Computed values

According to rVV10, SnV2HfS8 [#10] has a DOS near EF (about ±0.4 eV) of 0.534 states/eV per atom, an electron spin polarization in an energy window around EF of 67.83 %, a modulus of rigidity (Hill average) of 24.39 GPa, a polycrystalline Young's modulus (Hill) of 61.32 GPa, a largest local magnetic moment (spin contribution) of 1.093 μB and a polycrystalline Poisson's ratio ν (Hill average) of 0.257.

According to GGA-PBEsol, Co2W4Nb5Ta [#107] has a DOS near EF (about ±0.4 eV) of 0.912 states/eV per atom.

According to r2SCAN+D3(BJ), HfZr5S6 [P-62m] has a DOS near EF (about ±0.4 eV) of 0.367 states/eV per atom.

According to GGA-PBEsol, Co4FeV3 [#139] has a DOS near EF (about ±0.4 eV) of 1.121 states/eV per atom and a largest local magnetic moment (spin contribution) of 1.210 μB.

At the N12 level, RhTi [#51] shows a DOS near EF (about ±0.4 eV) of 1.067 states/eV per atom.

According to HSE, Ta16AgAu [C2/m] has a DOS near EF (about ±0.4 eV) of 0.654 states/eV per atom.

At the r2SCAN+rVV10 level, CuMg7O8 [#123] shows a DOS near EF (about ±0.4 eV) of 0.073 states/eV per atom, an electron spin polarization in an energy window around EF of -75.49 % and a largest local magnetic moment (spin contribution) of 0.641 μB.

According to MVS, Al2NiCuRh2 [#42] has a DOS near EF (about ±0.4 eV) of 0.638 states/eV per atom.

At the GGA-PBEsol level, PbScAuSe3 [P21/m] (on the lattice of BaScAuSe3) shows a DOS near EF (about ±0.4 eV) of 0.155 states/eV per atom.

According to WC, Bi4Sc6SeS [#5] has a DOS near EF (about ±0.4 eV) of 0.479 states/eV per atom.

According to r²SCAN, orthorhombic Ni4B3 (at a pressure of 3 GPa) has a DOS near EF (about ±0.4 eV) of 0.322 states/eV per atom.

According to r2SCAN+D3(BJ), Mo3Nb2Se10 [#8] (at a pressure of 3 GPa) (remark: doubtful: the average over energy may be far from the value at the Fermi level itself, and can even change the other way) has a DOS near EF (about ±0.4 eV) of 0.263 states/eV per atom.